- copper antimony diselenide (CuSbSe2) in Pnma: HSE06+D3 computed min. direct gap 0.78 eV, D_calc 6.51 g/cc, decomposition energy ΔEd (compound minus competing phases) 81 meV atom⁻¹
- Cs2AgCl4 in I4/mmm: r²SCAN+rVV10 width of the transparency window above the lowest plasmon 0.19 eV, hyperbolic window width ΔE 0.91 eV, metric chroma (C*) 22, color coordinate L* 29, a* (+ red, − green) 11, b* (yellowness/blueness) -19
- ScGe2Cl6F in P-6m2: HSE06 computed bandgap energy 1.7 eV
- Al2BP3O12 in P1: r2SCAN computed bandgap energy 6.6 eV
- Y2ZrTc in Pnma: PBEsol, at 300 K with vibrations V(300 K) from PBEsol including phonons 24.52 Å³ per atom
- antiperovskite Y3InC: r²SCAN+rVV10 D_calc 5.54 g/cc, decomposition energy ΔEd (compound minus competing phases) -109 meV atom⁻¹, atomisation energy per atom 5.38 eV atom⁻¹, Fermi-level density of states 0.07 per eV per atom
- SrSmO(BO3) in Amm2: PBEsol (remark: 4f moments left out) total magnetic moment per atom 0.0 μB/atom
- RaHfN2 in P4/nmm, temperature: 300: Boltzmann equation in r²SCAN direction-averaged lattice contribution to the thermal conductivity at 300 K from Boltzmann transport theory at the r2SCAN level 6.11 W m-1 K-1
- SmTcPO in P4/nmm: PBEsol, at 300 K with vibrations V(300 K) from PBEsol including phonons 16.22 Å³ per atom
- BaZn2Al2 in P4/nmm: r2SCAN total magnetic moment per atom 0.0 μB/atom
- LiGe2N3 in Cmc21: HSE06 E_form -0.4 eV atom⁻¹
- Mg4ZnTe5 in R3m: r2SCAN volume 33 Å³ per atom